Simulation summary

r2SCAN ΔSCF on r2SCAN+rVV10 geometries predicts that a surface Ti atom (bonded to 5 N, and to I of the adsorbate; 0.1 Å below the adsorbate-free surface's top heavy atom; one of 2 alike) beside the adsorbed product of the step SiH2I2 → SiH2I* + I* on bare (100) face of TiN (adsorbate coverage of 0.86 per nm²) (remark: its lab check passed, but had no case like this; the program warned about the relaxation's electronic state; the product may have lower forms) has a Ti 2p3/2 chemical shift referenced to the substrate's own Ti 2p3/2 line of 0.21 eV, an initial-state Ti 2p3/2 chemical shift referenced to the substrate signal of 0.32 eV and a Ti 2p3/2 final-state shift vs. the substrate line of -0.11 eV.